Calculated properties

According to transition-state theory on HSE06-D3(BJ)//r2SCAN+rVV10 with a ωB97M-V cluster correction, the etch step (*O)3SiF + CF2(g) → (*O)2SiF-CF2-*O (CF2 inserting into the Si-O back bond) on SiO$_2$ (amorphous, F coverage 4.1 nm⁻²) (site Si initially bonded to F (1.56 Å), O (1.61 Å), O (1.62 Å) and O (1.64 Å), breaking the 1.62 Å bond, 1.45 nm² cell) (remark: r2SCAN+rVV10 missed its lab check on barriers; one patch of a glass that a learned potential made; one site of one small amorphous model; the surface is metastable, as it has a lower form) has a log10 of the reaction rate per free site in s⁻¹ from the gas phase at 1 Torr and 25 °C of -10.8, a log10 of the reaction rate per free site in s⁻¹ from the gas phase at 1 Torr and 250 °C of -5.8, a log10 of the reaction rate per free site in s⁻¹ from the gas phase at 1 Torr and 600 °C of -3.0, a log10 of the rate constant in s⁻¹ for reaction from the adsorbed state at 25 °C of -4.1, a log10 of the rate constant in s⁻¹ for reaction from the adsorbed state at 250 °C of 2.4 and a log10 of the rate constant in s⁻¹ for reaction from the adsorbed state at 600 °C of 5.8.